Simulation summary

| Compound | System | Functional | Remark | log10 of the net turnover frequency in s⁻¹ at 150 °C, neglecting competing reactions | log10 of the net turnover frequency in s⁻¹ at 250 °C, neglecting competing reactions | log10 of the net turnover frequency in s⁻¹ at 350 °C, neglecting competing reactions |
|---|---|---|---|---|---|---|
| clean Cu(111) surface | reaction HfCp(NMe2)3 → Hf(C5H5)(NMe2)2* + NMe2* (HfCp(NMe2)3 = (cyclopentadienyl)tris(dimethylamido)hafnium) at a full inhibitor layer of pyridine (bound by pyridine → C5H4N* + ½ H2; 4.7 per nm²), less one molecule per cell,, A = 1.48 nm², P = 10 Pa | transition-state theory on r²SCAN+rVV10 | not checked against measurements; from a constrained structure, not a true saddle; the final products' energy is unknown; with estimated vibrations | -32.5 | -27.3 | -23.8 |